Crystal & Space group & Functional & Remark & Result & experiment \\
\hline
Li2HfO3 & C2/c & DFT (PBE) & doubtful: it includes the strain energy of another functional's geometry & E_f -2.75 eV per atom & formation enthalpy = -1774 kJ/mol (monoclinic, 298 K) \\
trigonal HfMo2C2Si & P3m1, no. 156 & MACE-MPA-0 (machine-learned potential) & - & bulk modulus B0 195 GPa & - \\